DFT results

lanthanum nitride La2N (No. 164) by r2SCAN+rVV10 => colour CIELAB (L*) 71, colour CIELAB (a*) 1, colour CIELAB (b*) 33, colour CIELAB (C*) 33
barium lanthanum iridium oxide Ba2LaIrO6 (No. 225) by DFT (r2SCAN) => formation energy -2.53 eV/atom
K2ScNpS4 (P2/m) by r2SCAN+rVV10 => hole mass (along b) 0.18 m_e, hole mass (at 4° from a) 1.2 m_e, hole mass (at 4° from the normal to the ab plane) 8.9 m_e
NbMo (Cmmm) by DFT (r2SCAN) => mean Bader charge (Nb) 0.39 e, mean Bader charge (Mo) -0.39 e
intermetallic Au2InSn (No. 59) by DFT (r2SCAN) => bulk modulus 88 GPa
Y3Mg3PtSi2 (P-62m) by DFT (r2SCAN) => unscreened plasma energy of free electrons 2.46 eV, least unscreened plasma energy over polarisations 1.84 eV, lowest plasmon 14.25 eV, sunlight absorbed by an opaque piece 49 %, daylight through a 10 nm film 28 %, width of hyperbolic range 0.00 eV
indium gallium aluminum oxide InGa2AlO6 (No. 15) by DFT (r2SCAN) => bulk modulus 182 GPa
C24H16FeN10Se2 (No. 2) by r2SCAN+rVV10 => calculated band gap 1.40 eV
Au2Ge3 (P63/mmc) by DFT (r2SCAN) => electrons per atom (filled shells, Au 5d) 9.5, band centre from the Fermi level (filled shells, Au 5d) -5.51 eV, electrons per atom (filled shells, Ge 4s) 1.7, band centre from the Fermi level (filled shells, Ge 4s) -8.17 eV, electrons per atom (filled shells, Ge 4p) 2.6, band centre from the Fermi level (filled shells, Ge 4p) -3.80 eV
intermetallic MgPdAuGa (No. 216) by DFT (r2SCAN) => absorption of a small sphere in water (400 to 700 nm) 26 μm²/μm³, absorption of a small sphere in water (700 to 1350 nm) 1.4 μm²/μm³
scandium cobalt germanide ScCoGe2 (No. 55) by DFT (r2SCAN) => formation energy -0.52 eV/atom
Y2Ru5AlSi2 (P4/mbm) by DFT (r2SCAN) => field gradient Vzz (Si) -0.68 ×10²¹ V/m², field gradient's asymmetry (Si) 0.12
chromium niobium fluoride CrNbF6 (No. 2) by r2SCAN+U => formation energy -3.06 eV/atom
calcium palladium silicide CaPd4Si4 (No. 137) by DFT (r2SCAN) => quadrupole coupling size (Pd) 18.0 MHz, highest NQR line (Pd) 5.14 MHz, field gradient Vzz (Si) -3.60 ×10²¹ V/m², field gradient's asymmetry (Si) 0.55
potassium lithium gadolinium chloride K2LiGdCl6 (No. 225) by r2SCAN+rVV10 => effective density of valence states at 300 K 5.5e+20 per cm³, distance to the next valence band of its spin 0.00 eV, distance to the valence top of the other spin 0.00 eV
BaMgRhSi (P4/nmm) by DFT (r2SCAN) => permittivity at 633 nm (ε1) -3.1, permittivity at 633 nm (ε2) 8.2
Sc3Ni2 (R-3) by DFT (r2SCAN) => electrons per atom (filled shells, Sc 3d) 1.8, band centre from the Fermi level (filled shells, Sc 3d) -1.76 eV, electrons per atom (filled shells, Ni 3d) 8.9, band centre from the Fermi level (filled shells, Ni 3d) -2.19 eV
thallium mercury uranium bromide TlHg2UBr6 (No. 225) by r2SCAN+U => electron density of states mass 15 m_e, effective density of conduction states at 300 K 1.4e+21 per cm³, distance to the next conduction band of its spin 0.00 eV, hole mass 3.3 m_e, hole density of states mass 7.0 m_e, effective density of valence states at 300 K 4.6e+20 per cm³
intermetallic Cu4ZnAl3 (No. 51) by DFT (r2SCAN) => resistivity times mean free path along worst axis 14.3 ×10⁻¹⁶ Ω m²
thallium actinium sulfide TlAcS2 (No. 166) by r2SCAN+rVV10 => nearest neighbours (Ac–S) 2.99 Å, nearest neighbours (Tl–S) 3.29 Å
La8As3Te4S (No. 166) by r2SCAN+rVV10 => colour CIELAB (L*) 55, colour CIELAB (a*) -7, colour CIELAB (b*) -6, colour CIELAB (C*) 9
lithium plutonium hafnium selenide Li3Pu2HfSe6 (No. 12) by DFT (r2SCAN) => states at the Fermi level per eV per atom of its element (Pu 6d) 0.25, states at the Fermi level per eV per atom of its element (Pu 5f) 2.52, states at the Fermi level per eV per atom of its element (Hf 5d) 0.66, states at the Fermi level per eV per atom of its element (Se 4p) 0.041
K3Mn2Br5Cl2 (No. 139) by r2SCAN+U+rVV10 => electrons per atom (filled shells, Cl 3p) 5.7, band centre from the valence band top (filled shells, Cl 3p) -1.69 eV
Ba3Pd2PaO9 (P-3m1) by hybrid DFT (HSE06) => sizes of the largest moments within atomic spheres (Pd) 0.38 μB